First-principles data

According to r2SCAN+rVV10 with HSE06 band edges, the point defect F_S in 1T-hafnium disulfide (in the growth environment that most promotes this defect) (remark: further charges may be stable) has a formation energy with Fermi level in mid gap of 0.29 eV.
At the DFT-r2SCAN level, the point defect V_Te[0] in α-tellurium dioxide [P41212] (Te-rich regime) shows a formation energy of 5.36 eV.
At the DFT-r2SCAN level, trigonal RuSrTeO6 [P312] shows a rms displacement at 298 K (Sr, c) of 0.077 Å, a rms displacement at 298 K (Sr, perpendicular to c) of 0.094 Å, a rms displacement at 298 K (Ru, c) of 0.077 Å, a rms displacement at 298 K (Ru, perpendicular to c) of 0.066 Å, a rms displacement at 298 K (Te, c) of 0.082 Å and a rms displacement at 298 K (Te, perpendicular to c) of 0.062 Å.
At the G0W0@PBE level, hexagonal LaBr3 [P63/m] (on the r2SCAN+rVV10 structure) shows a computed band gap of 5.42 eV. Measurements on LaBr3 (P63/m) find a band gap of 5.3 eV.